DFT results

At the optB88-vdW//r²SCAN+rVV10 level, the reaction Ru(C5H5)* + H2 → RuH(C5H5)* + H* (with that H on an atom that held the fragment) on amorphous Ta₂O₅, 4.7 OH per nm², after the RuCp2 reaction O-H* + RuCp2 → O-Ru(C₅H₅)* + CpH (simulation cell cross-section 1.27 nm²) (remark: not checked against measurements; a bond of the adsorbed molecule is much longer than in the gas; one patch of a glass that a learned potential made; the adsorbed and transition states count from slightly different forms of the surface; the slab has a lower form) shows an ETS − EIS, with the adsorbed state as initial state (IS) of 1.21 eV.

At the transition-state theory on r²SCAN+rVV10 level, the reaction [C4H6O2]H* + RuO4 → [C4H6O2]ORuO2(OH)* at a full inhibitor layer of butanoic acid (bound by nPrCOOH → C4H7O2* + ½ H2; 5.6 per nm²) on clean TiN (100) facet (1.78 nm² surface unit cell, gas-phase pressure of 10 Pa) (remark: not checked against measurements; an unconfirmed saddle; each molecule is taken to wait as the bound ion; the adsorbed precursor is ionized, so this holds only at about one per cell; the product can fall back, so it assumes a further step that takes 1 s; with estimated vibrations) shows a log10 of the net rate per site in s⁻¹ at 150 °C, ignoring competing reactions of -5.1, a log10 of the net rate per site in s⁻¹ at 250 °C, ignoring competing reactions of -2.4 and a log10 of the net rate per site in s⁻¹ at 350 °C, ignoring competing reactions of -2.9.

According to transition-state theory on r²SCAN+rVV10, the reaction [C4H9S]* + Ru(acac)3 → acac* + [C4H9S]Ru(acac)2 (Ru(acac)3 = tris(acetylacetonato)ruthenium) at a full inhibitor layer of butanethiol (bound by BuSH → C4H9S* + ½ H2; 5.7 per nm²) on pristine Ru(0001) (1.57 nm² surface unit cell, gas-phase pressure of 10 Pa) (remark: not checked against measurements; a surface atom is drawn up, over an unknown barrier; an inhibitor lifts off the surface, over an unknown barrier; from a constrained structure, not a true saddle; includes a rearrangement of the surface; its electronic state is in doubt; the top may be a constrained point on the way into the layer; with estimated vibrations) has a lg(A/s⁻¹) for the forward reaction of the adsorbed reactant, T = 250 °C of 8.6 and a decadic logarithm of the rate coefficient in s⁻¹ for reaction out of the adsorbed state at 250 °C of -62.1.

At the transition-state theory on r²SCAN+rVV10 level, the reaction O-[C3H9Si]* + InMe3 → O-InMe2* + [C3H9Si]Me (InMe3 = trimethylindium) at a full inhibitor layer of (dimethylamino)trimethylsilane (bound by SiMe3(NMe2) + H* → SiC3H9* + C2H7N; 2.5 per nm²) on amorphous HfO₂ surface with an OH density of 6.7 nm⁻² (1.19 nm² surface unit cell, gas-phase pressure of 10 Pa) (remark: not checked against measurements; from a constrained structure, not a true saddle; one patch of a glass that a learned potential made; with estimated vibrations) shows a log10 of the net rate per site in s⁻¹ at 150 °C, ignoring competing reactions of -15.8, a log10 of the net rate per site in s⁻¹ at 250 °C, ignoring competing reactions of -13.5 and a log10 of the net rate per site in s⁻¹ at 350 °C, ignoring competing reactions of -11.9.

According to rev-vdW-DF2//r²SCAN+rVV10, the reaction Co(CO)3(NO) → Co(CO)2(NO)* + CO* at a full inhibitor layer of aniline (bound by aniline → C6H6N* + ½ H2; 5.4 per nm²) on pristine Cu(111) (simulation cell cross-section 1.48 nm²) (remark: not checked against measurements; a surface atom is drawn up, over an unknown barrier; an unconfirmed saddle) has an ETS − E(separated reactants) of 2.07 eV, an ETS − EIS, with the adsorbed state as initial state (IS) of 2.32 eV and an inhibitor-induced shift in transition-state energy (inhibited minus uninhibited surface, each at its best site) of 2.49 eV.

At the r²SCAN+rVV10 level, the reaction Ru(tmm)(CO)3 → Ru(tmm)(CO)2* + CO (Ru(tmm)(CO)3 = tricarbonyl(trimethylenemethane)ruthenium) at a full inhibitor layer of phenol (bound by phenol + OH* → C6H5O* + H2O; 4.1 per nm²), less one molecule per cell, on amorphous SiO2 with 4.1 OH per nm² (1.45 nm² cell) (remark: not checked against measurements; a product has no bond to the surface, and might desorb; one patch of a glass that a learned potential made; the slab has a lower form) shows a reaction energy before product desorption, relative to the separated reactants of 1.56 eV and an E(separated products) − E(separated reactants) of 1.84 eV.

At the transition-state theory on r²SCAN+rVV10 level, the reaction Si(OH)(OtBu)3 → Si(OH)(OtBu)2* + OtBu* (Si(OH)(OtBu)3 = tris(tert-butoxy)(hydroxy)silane) at a full inhibitor layer of butanethiol (bound by BuSH → C4H9S* + ½ H2; 6.1 per nm²) on pristine W(110) (1.48 nm² surface unit cell, gas-phase pressure of 10 Pa) (remark: not checked against measurements; a surface atom is drawn up, over an unknown barrier; from a constrained structure, not a true saddle; the final products' energy is unknown; with estimated vibrations) shows a log10 of the net rate per site in s⁻¹ at 150 °C, ignoring competing reactions of -153.9, a log10 of the net rate per site in s⁻¹ at 250 °C, ignoring competing reactions of -125.3 and a log10 of the net rate per site in s⁻¹ at 350 °C, ignoring competing reactions of -105.8.

According to optB88-vdW//r²SCAN+rVV10, the reaction N-[C6H12BO2]* + Hf(NMe2)4 → N-Hf(NMe2)3* + [C6H12BO2]NMe2 (Hf(NMe2)4 = tetrakis(dimethylamido)hafnium) at a full inhibitor layer of pinacolborane (bound by HBpin + H* → BC6H12O2* + H2; 1.7 per nm²), less one molecule per cell, on amorphous Si₃N₄ with 4.3 NH₂ and 4.3 NH per 100 Å² of surface (simulation cell cross-section 1.16 nm²) (remark: not checked against measurements; crowded by its periodic images; its edge-sharing tetrahedra may be unusually reactive; one patch of a glass that a learned potential made; the slab has a lower form) has an ETS − EIS, with the adsorbed state as initial state (IS) of 2.37 eV.

According to transition-state theory on optB88-vdW//r²SCAN+rVV10, the reaction Si-H* + MoOCl4 → Si-(MoOCl4·H)* on (2×1)-reconstructed Si(100) with each dimer capped by one NH₂ and one H (NH₂ groups all on the same side of the row) (1.18 nm² surface unit cell, gas-phase pressure of 10 Pa) (remark: r2SCAN+rVV10 missed its lab check on sticking probabilities; an electron probably moves on adsorption; with estimated vibrations) has a decadic logarithm of the rate coefficient in s⁻¹ for reaction out of the adsorbed state at 250 °C of 2.5.

According to rev-vdW-DF2//r²SCAN+rVV10, the reaction SiMe3(NMe2) → C5H14NSi* + H* (by C-H scission; SiMe3(NMe2) = (dimethylamino)trimethylsilane) on pristine Rh(111) (simulation cell cross-section 0.99 nm²) (remark: r2SCAN+rVV10 missed its lab check on barriers; its electronic state is in doubt; r2SCAN+rVV10's magnetism here may be an artefact) has an ETS − EIS, with the adsorbed state as initial state (IS) of 0.41 eV and an ETS − E(separated reactants) of -0.77 eV.

At the transition-state theory on optB88-vdW//r²SCAN+rVV10 level, the reaction Ru(tmm)(CO)3 → Ru(tmm)(CO)2* + CO (Ru(tmm)(CO)3 = tricarbonyl(trimethylenemethane)ruthenium) at a full inhibitor layer of aniline (bound by aniline + OH* → C6H6N* + H2O; 3.6 per nm²) on wurtzite-structure (B4) CoO(0001) with 5.7 bridging OH per nm², standing in for the native oxide of cobalt (1.40 nm² surface unit cell, gas-phase pressure of 10 Pa) (remark: not checked against measurements; from a constrained structure, not a true saddle; this method nearly closes the oxide's gap; with estimated vibrations) shows a log10 of the net rate per site in s⁻¹ at 150 °C, ignoring competing reactions of -18.6, a log10 of the net rate per site in s⁻¹ at 250 °C, ignoring competing reactions of -15.1 and a log10 of the net rate per site in s⁻¹ at 350 °C, ignoring competing reactions of -12.8.

According to r²SCAN+rVV10, the reaction Ru(chd)(CO)3 → Ru(chd)(CO)2* + CO (Ru(chd)(CO)3 = tricarbonyl(1,3-cyclohexadiene)ruthenium) on disordered RuO2 layer on Ru(0001), with 3.8 OH per nm² (a model of ruthenium's native oxide) (1.57 nm² cell) (remark: a structure isn't fully relaxed; one patch of a glass that a learned potential made; other bonds change too) has a dTS(Ru–O) of the bond formed in the reaction of 1.93 Å, a dTS(Ru–C) of the bond cleaved in the reaction of 3.06 Å, a lower limit on the imaginary-mode wavenumber at the TS of 86 cm-1 and a zero-point energy correction to the transition-state energy relative to the separated reactants of -0.01 eV.

At the transition-state theory on r²SCAN+rVV10 level, the reaction Ru(C6H6)(chd·H)* + H2 → Ru(chd·H)(H2)* + C6H6 (with the co-reactant's H-H bond parted) on amorphous WO3 with 4.1 OH per nm² (a model of tungsten's native oxide), carrying the product of O-H* + Ru(C6H6)(chd) → O-Ru(C6H6)(chd·H)* (1.46 nm² surface unit cell, gas-phase pressure of 10 Pa) (remark: not checked against measurements; a higher saddle may lie on the way; a lower path may exist; an unconfirmed saddle; one patch of a glass that a learned potential made; with estimated vibrations) shows an Arrhenius activation energy for reaction from the adsorbed state (250 °C) of 0.46 eV, a lg(A/s⁻¹) for the forward reaction of the adsorbed reactant, T = 250 °C of 11.6, a decadic logarithm of the rate coefficient in s⁻¹ for reaction out of the adsorbed state at 250 °C of 7.1 and a log10 of the fraction of impinging molecules that react at 250 °C of -5.1.